Simulation summary

Crystal	System	Theory	Remark	Result
amorphous phase of In-Ga-Zn-O with 2:1:1 cation stoichiometry	O atom (bonded to 3 In; 2.63 Å from the defect) at an O vacancy holding one H (charge -1; as H on metal; the missing O was bonded to 1 In, 1 Ga and 1 Zn; nearest metals Ga at 1.5 Å, In at 1.8 Å, Zn at 2.1 Å, In at 3.6 Å and In at 3.6 Å)	LAK on r²SCAN geometries	such values missed their lab check; a learned potential made the glass; it may ionize in a larger cell; metals trap two of the electrons, and in HSE06 such forms are almost never as stable as charge +1	quadrupole coupling C_Q of ¹⁷O 3.49 MHz
Mg and Sn co-doped wurtzite GaN (25% and 25% of cation sites, respectively)	zero stress, single Ga24Mg12Sn12N48 SQS, lowest-energy unconstrained switching path found, 48 f.u. reversed	r²SCAN+rVV10	-	volume per cation site (at the transition state) 25.68 Å³; c/a ratio (at the transition state) 1.632; calculated band gap (at the transition state) 0.78 eV